Simulation summary

- Al₂Cd₃O₁₂Si₃ garnet: r2SCAN gap slope with pressure 43.2 meV/GPa, theoretical gap slope with log volume -7.81 eV, theoretical least direct gap slope with log volume -7.84 eV, hydrostatic bulk modulus 181 GPa
- monoclinic calcium zirconium titanium oxide CaZrTi₂O₇ (C2): r2SCAN gap slope with pressure 25.1 meV/GPa, theoretical gap slope with log volume -2.94 eV, hydrostatic bulk modulus 117 GPa
- Ca5In2Sb6 (Pbam): r2SCAN+rVV10 gap slope with pressure -25.7 meV/GPa, theoretical gap slope with log volume 1.06 eV, theoretical least direct gap slope with log volume 1.07 eV, hydrostatic bulk modulus 41.0 GPa; vs experimental value: bulk modulus 38.2 GPa (speed of sound)
- tetragonal lithium calcium gold nitride LiCa₂AuN₂ (P4₂/mnm): r2SCAN gap slope with pressure -9.2 meV/GPa, theoretical gap slope with log volume 0.73 eV, theoretical least direct gap slope with log volume 0.73 eV, hydrostatic bulk modulus 79.2 GPa
- rhombohedral yttrium iron fluoride YFeF₆ (R3̄): r2SCAN+U gap slope with pressure -125 meV/GPa, theoretical gap slope with log volume 0.74 eV, theoretical least direct gap slope with log volume 0.78 eV, log moment slope with log volume 0.00, hydrostatic bulk modulus 5.9 GPa
- tetragonal platinum ruthenium oxide PtRuO₄ (I4₁md): r2SCAN gap slope with pressure -8.4 meV/GPa, theoretical gap slope with log volume 2.18 eV, theoretical least direct gap slope with log volume 1.80 eV, log moment slope with log volume 0.94, hydrostatic bulk modulus 260 GPa
- monoclinic barium vanadium oxide BaVO₃ (Cm): r2SCAN+U gap slope with pressure -40.3 meV/GPa, theoretical gap slope with log volume 4.66 eV, log moment slope with log volume 0.28, hydrostatic bulk modulus 116 GPa
- monoclinic Ba₃In₂O₁₆P₄ (P2₁/c): r2SCAN gap slope with pressure 84.3 meV/GPa, theoretical gap slope with log volume -4.42 eV, theoretical least direct gap slope with log volume -4.42 eV, hydrostatic bulk modulus 52.5 GPa
- Sr3WO6 (R-3): r2SCAN gap slope with pressure 17.3 meV/GPa, theoretical gap slope with log volume -1.78 eV, theoretical least direct gap slope with log volume -1.78 eV, hydrostatic bulk modulus 103 GPa
- orthorhombic Br₂HgK₂N₂O₁₂ (Pnnm): r2SCAN gap slope with pressure 99.6 meV/GPa, theoretical gap slope with log volume -2.56 eV, theoretical least direct gap slope with log volume -2.36 eV, hydrostatic bulk modulus 25.7 GPa
- AgCuS (Cmcm): r2SCAN gap slope with pressure 46.8 meV/GPa, theoretical gap slope with log volume -2.09 eV, theoretical least direct gap slope with log volume -2.10 eV, hydrostatic bulk modulus 44.7 GPa
- monoclinic As₂O₉Sr₂V (Cc): r2SCAN+U gap slope with pressure -46.2 meV/GPa, theoretical gap slope with log volume 4.25 eV, theoretical least direct gap slope with log volume 4.23 eV, log moment slope with log volume 0.27, hydrostatic bulk modulus 91.9 GPa
- orthorhombic barium magnesium titanium oxide BaMg₂Ti₂O₇ (Imm2): r2SCAN gap slope with pressure -25.2 meV/GPa, theoretical gap slope with log volume 3.03 eV, hydrostatic bulk modulus 121 GPa
- triclinic C₆H₆N₂O₃ (P1̄): r2SCAN+rVV10 gap slope with pressure -103 meV/GPa, theoretical gap slope with log volume 1.56 eV, theoretical least direct gap slope with log volume 1.28 eV, hydrostatic bulk modulus 15.1 GPa
- orthorhombic cadmium beryllium selenide CdBeSe₂ (Pmc2₁): r2SCAN gap slope with pressure 42.4 meV/GPa, theoretical gap slope with log volume -2.63 eV, theoretical least direct gap slope with log volume -2.63 eV, hydrostatic bulk modulus 62.0 GPa
- monoclinic C₁₄H₁₆CdN₂O₆ (P2₁/c): r2SCAN+rVV10 gap slope with pressure -10.8 meV/GPa, theoretical gap slope with log volume 0.17 eV, theoretical least direct gap slope with log volume -0.01 eV, hydrostatic bulk modulus 15.5 GPa